- Si-H bond cleavage in SiH(SiH3)(OH)-H (Si cluster model) by aqueous HF, 3 further explicit waters, etchant at 1 mol/L, associative path: PBE0-D3(BJ)/SMD//B3LYP-D4 (remark: this method missed its lab check) Gibbs energy of the reactant complex relative to the separated reactants (25 °C) 15.7 kJ/mol, Gibbs energy of the intermediate relative to the separated reactants (adduct, 25 °C) 53.9 kJ/mol, Gibbs energy of the second transition state relative to the separated reactants (Si-H breaks and H transfer, 25 °C) 56.2 kJ/mol, Gibbs energy of the product complex relative to the separated reactants (25 °C) -64.2 kJ/mol
- H3PO4-mediated Ge–O cleavage of Ge(OH)3-OSiH3 in water (cluster model for the oxide of SiGe), 6 further explicit waters, etchant at 1 mol/L, associative path: r2SCAN-D4/SMD//B3LYP-D4 (remark: this method missed its lab check) Gibbs energy of the reactant complex relative to the separated reactants (25 °C) 14.1 kJ/mol, Gibbs energy of the first transition state relative to the separated reactants (Ge-O forms, 25 °C) 40.1 kJ/mol, Gibbs energy of the first intermediate relative to the separated reactants (adduct, 25 °C) 16.0 kJ/mol, Gibbs energy of the second transition state relative to the separated reactants (H transfer, 25 °C) 29.3 kJ/mol, Gibbs energy of the second intermediate relative to the separated reactants (adduct, 25 °C) 31.9 kJ/mol, Gibbs energy of the third transition state relative to the separated reactants (Ge-O breaks, 25 °C) 43.4 kJ/mol
- aqueous cleavage of the Si-O bond of Si(C(CH3)3)(CH3)2-OSiH3 (a cluster model of a silylated oxide or low-k film) by acid hydrolysis with H3O⁺, 3 further explicit waters, etchant at 1 mol/L, direct path with no adduct: r2SCAN-D4/SMD//B3LYP-D4 (remark: this method missed its lab check; probably too high, as the hydronium must stay beside the bond) Gibbs energy of the reactant complex relative to the separated reactants (25 °C) 32.0 kJ/mol, Gibbs energy of the transition state relative to the separated reactants (Si-O forms, Si-O breaks and H transfer, 25 °C) 117.7 kJ/mol, Gibbs energy of the product complex relative to the separated reactants (25 °C) 46.5 kJ/mol
- the aqueous cleavage of the Si-O bond of Si(CF3)(OH)2-OSiH3 (a cluster model of a low-k film or a silane's monolayer) by water, 3 further explicit waters, in pure water, associative path: LC-ωPBE-D3(BJ)/SMD//B3LYP-D4 (remark: this method missed its lab check) Gibbs energy of the reactant complex relative to the separated reactants (25 °C) 5.6 kJ/mol, Gibbs energy of the first transition state relative to the separated reactants (Si-O forms, 25 °C) 27.6 kJ/mol, Gibbs energy of the first intermediate relative to the separated reactants (adduct, 25 °C) 21.6 kJ/mol, Gibbs energy of the second intermediate relative to the separated reactants (adduct, 25 °C) 43.6 kJ/mol, Gibbs energy of the third intermediate relative to the separated reactants (adduct, 25 °C) 37.4 kJ/mol, Gibbs energy of the fourth transition state relative to the separated reactants (Si-O breaks, 25 °C) 45.5 kJ/mol
- H2O2/HCl oxidation of the Ge-H bond in the germanium cluster model GeH2(GeH3)-H, in water, 3 further explicit waters, etchant at 1 mol/L, its parts already together, one-step oxidation: ωB97M-V/SMD//B3LYP-D4 (remark: this method missed its lab check) Gibbs energy of the reactant complex relative to the separated reactants (25 °C) 23.3 kJ/mol, Gibbs energy of the product complex relative to the separated reactants (25 °C) -354.1 kJ/mol
- Si-O hydrolysis step in acidic wet etching of SiO2 (modeled by the Si(OSiH3)F2-OSiH3 cluster) with aqueous H3O⁺, 2 further explicit waters, etchant at 1 mol/L, associative path: ωB97M-V/C-PCM//B3LYP-D4 (remark: this method missed its lab check; probably too high, as the hydronium must stay beside the bond) Gibbs energy of the reactant complex relative to the separated reactants (25 °C) 41.4 kJ/mol, Gibbs energy of the first transition state relative to the separated reactants (Si-O forms, 25 °C) 90.3 kJ/mol, Gibbs energy of the first intermediate relative to the separated reactants (adduct, 25 °C) 88.9 kJ/mol, Gibbs energy of the second transition state relative to the separated reactants (H transfer, 25 °C) 82.3 kJ/mol, Gibbs energy of the second intermediate relative to the separated reactants (adduct, 25 °C) 77.1 kJ/mol, Gibbs energy of the third intermediate relative to the separated reactants (adduct, 25 °C) 81.8 kJ/mol
- aqueous Ti(OH)3-OTi(OH)3 + HF2⁻ reaction (Ti–O cleavage, TiO2 cluster model), 1 further explicit water, etchant at 1 mol/L, a path on which the metal first binds the new group: ωB97M-V/SMD//B3LYP-D4 (remark: this method missed its lab check; includes the metal's uptake of water; the metal may hold too few waters; with so few waters the separated reactants lie too high, so the etchant seems too reactive; forms with a further bridge, which can be much lower, were left out) Gibbs energy of the reactant complex relative to the separated reactants (25 °C) 0.4 kJ/mol, Gibbs energy of the first transition state relative to the separated reactants (Ti-F forms, 25 °C) 10.1 kJ/mol, Gibbs energy of the first intermediate relative to the separated reactants (with the bond whole and a new group other than water on the metal, 25 °C) -20.2 kJ/mol, Gibbs energy of the second transition state relative to the separated reactants (Ti-F forms, 25 °C) -17.1 kJ/mol, Gibbs energy of the second intermediate relative to the separated reactants (with the bond whole and a new group other than water on the metal, 25 °C) -54.1 kJ/mol, Gibbs energy of the third transition state relative to the separated reactants (Ti-O breaks, 25 °C) -9.8 kJ/mol
- aqueous Si-Si bond cleavage of SiH2-Si by F⁻ plus NH4⁺, ten-atom silicon cage capped with H, edge site, as on the (100) face (cluster model), 3 further explicit waters, etchant at 1 mol/L, its parts already together, associative path: ωB97M-V/SMD//B3LYP-D4 (remark: this method missed its lab check) Gibbs energy of the reactant complex relative to the separated reactants (25 °C) 27.6 kJ/mol, Gibbs energy of the first transition state relative to the separated reactants (Si-F forms, 25 °C) 54.6 kJ/mol, Gibbs energy of the first intermediate relative to the separated reactants (adduct, 25 °C) 49.1 kJ/mol, Gibbs energy of the second transition state relative to the separated reactants (Si-Si breaks, 25 °C) 87.6 kJ/mol, Gibbs energy of the second intermediate relative to the separated reactants (with the bond broken and a new group on the center, 25 °C) 70.2 kJ/mol, Gibbs energy of the third transition state relative to the separated reactants (Si-O forms and H transfer, 25 °C) 96.6 kJ/mol